formula & symmetry & system & theory & remark & E_form [eV/atom] & observed \\
\hline
Zr2CoPdSi2 & C2/m & - & DFT (r2SCAN) & - & -0.83 & - \\
MgCdGe2As4 & C2, no. 5 & C2 order & DFT (PBEsol) & - & -0.14 & - \\
C13P2 & R-3m, no. 166 & - & RPA@r2SCAN & - & 0.78 & - \\
HfZrSe6 & Pm & - & LAK & doubtful: it includes the strain energy of another functional's geometry & -1.10 & - \\
C2H8CdI2N4Te2 & P21/c, no. 14 & - & rVV10 & - & -0.26 & - \\
ZrHfCu & I4mm, no. 107 & - & PET-OMat-S (machine-learned potential) & - & -0.15 & - \\
Ta2Co2AlBi & I-42d, no. 122 & - & DFT (r2SCAN) & - & -0.14 & - \\
HgSe & P63/mmc & - & SevenNet-0 (machine-learned potential) & - & -0.14 & HgSe (α, F-43m): formation enthalpy -60 kJ/mol (298.15 K, third-law evaluation, gas flow vapour pressure) \\
V2TaGe6 & C222 & - & AM05 & doubtful: it includes the strain energy of another functional's geometry & -0.29 & - \\
In2Al6N4Sb3As & Cm, no. 8 & - & hybrid DFT (HSE06) & doubtful: it includes the strain energy of another functional's geometry & -0.38 & - \\
Ca2Ru3O8 & C2/m, no. 12 & - & DFT (PBEsol) & - & -1.68 & - \\
TiFe2In & P4/mmm & - & r2SCAN+rVV10 & doubtful & -0.04 & - \\
Au4SnGeSb2 & Imma, no. 74 & Imma order with 46% unlike pairs & vdW-DF-C09 & doubtful: it includes the strain energy of another functional's geometry & 0.09 & - \\
In3Al3Sb2As4 & P3m1, no. 156 & - & DFT (r2SCAN) & - & -0.38 & - \\
HfZr2Mg3 & I4/mmm, no. 139 & - & PET-OMAD-S (machine-learned potential) & - & 0.15 & - \\
Ge2Sb2Se5 & P3m1 & - & rev-vdW-DF2 & - & -0.22 & - \\
BaC4O4 & I41/amd & - & DFT (PBEsol) & - & -1.20 & - \\
BaAuGe3 & I4mm & - & SOGGA11 & - & -0.57 & - \\
Zr2PtNiSi4 & Pm & - & DFT (PBEsol) & - & -0.58 & - \\
NdYIn2Al4 & P4/mmm, no. 123 & - & DFT (PBEsol) & - & -0.42 & - \\
GaAl6P2As5 & Imm2, no. 44 & - & SG4 & doubtful: it includes the strain energy of another functional's geometry & -0.38 & - \\
ZrTa2WC4 & C2/m & - & DFT (PBEsol) & - & -0.56 & - \\
MgCdZn3Se5 & Imm2, no. 44 & - & PET-MAD-S 1.6 (machine-learned potential) & - & -0.96 & - \\
Ga2TeSe & P-6m2, no. 187 & P-6m2 order with 0% unlike pairs & r2SCAN+D3(BJ) & - & -0.52 & - \\
Sc6Ru3Pt2 & Immm, no. 71 & - & hybrid DFT (HSE06) & - & -0.93 & - \\
Nb3MnFe2 & P4/mmm, no. 123 & - & RPA@PBEsol & doubtful: it includes the strain energy of another functional's geometry & -0.04 & - \\
Nb2O5 & Pnma & - & optB86b-vdW & doubtful: it includes the strain energy of another functional's geometry & -2.79 & Nb2O5 (phase not stated): formation enthalpy -454 kcal/mol (298 K) \\
InGa5AsBi5 & P3m1, no. 156 & - & DFT (PBEsol) & - & 0.01 & - \\
GdCuO2 & P63/mmc & - & DFT (PBEsol) & - & -2.38 & - \\
C16H10CdN4S4 & C2, no. 5 & - & rVV10 & - & -0.04 & - \\
GaSb3P3As & Pm & - & DFT (r2SCAN) & doubtful: it relaxed to a cell whose proportions differ from the given one's by over 8% & 0.05 & - \\
C26H16S2 & P21/c, no. 14 & - & MS0 & doubtful: it includes the strain energy of another functional's geometry & -0.05 & - \\